Simulation summary

Within PBEsol, In$_{2}$Ga$_{2}$S$_{3}$Se (Pm, no. 6) is found to have a theoretical minimum vertical band gap of 1.595 eV.

Within WC, BaCuGaP$_{2}$ (I$\bar{4}$m2, no. 119) is found to have an average volume per atom of 19.9 Å³ per atom.